compound	case	theory	remark	¹⁷O NMR quadrupolar coupling parameter C_Q [MHz]	EFG tensor asymmetry
InGaZnO₄ in a low-density amorphous state at 5.24 g/cm³	O atom (bonded to 4 In; 3.60 Å from the defect) at an O vacancy (charge +2; the missing O was bonded to 1 In and 2 Ga; nearest metals Ga at 1.9 Å, Ga at 2.2 Å, In at 2.7 Å, Ga at 3.2 Å and Zn at 3.5 Å)	DFT-r2SCAN	such values missed their lab check; a learned potential made the glass	0.92	0.75